Calculated properties

hexagonal Li₂O₂ (lithium oxide) (P-62m) by r2SCAN, of the electrons alone, at long wavelengths -> optical refractive index 1.655, birefringence 0.306